monoclinic ZrO2 (P21/c), C on O's site next to a vacancy of O; PBE0 (remark: C_O–v_O(+6) may not be converged; the host may rearrange around C_O(+4)); complex binding energy ((C_O-V_O) (q = +6) formed from C_O (q = +4) + V_O (q = +2), positive if bound) -0.10 eV